{"formula": "orthorhombic AgCNS", "case": "W_Ag, with 12.5% tungsten", "xc": "vdW-DF2", "remark": "doubtful", "total spin moment ms of the cell [μB]": 1, "highest spin magnetic moment among all atomic sites [μB]": 0.414}